## Rb2PdO2 (I4/mmm, no. 139)
r2SCAN results
atomic volume: 24 Å^3/atom

## TlTiS2 (R-3m, no. 166)
r2SCAN results
atomic volume: 22 Å^3/atom